First-principles data

Zr$_{2}$CoGe$_{2}$ (space group C2/m)
functional: LDA
remark: doubtful: it includes the strain energy of another functional's geometry
enthalpy of formation: -0.84 eV per atom

CdZn$_{2}$S$_{2}$Se (space group P6$_{3}$mc), (10-10) slab, 3.4 Å film
functional: HSEsol
remark: doubtful: it includes the strain energy of another functional's geometry
surface energy per unit area: 0.32 J m-2

Cr$_{2}$Pt$_{6}$B (space group Fm-3m)
functional: GGA-PBEsol
maximum site-projected spin moment: 3.328 Bohr magnetons
ν$_{VRH}$: 0.379
polycrystalline P-wave velocity: 4.395 km s⁻¹
S-wave velocity of the polycrystalline material: 1.941 km s⁻¹
θ$_{D}$ from elastic constants: 269.5 K

Ba$_{3}$SrNb$_{2}$O$_{9}$ (space group P-3m1), point defect $\mathrm{Na_{Ba}}$ (12-fold site), 1 in 9
functional: GGA-PBEsol
remark: doubtful: the cell's symmetry or starting geometry may have kept it from a lower structure
substitutional energy: 5.04 eV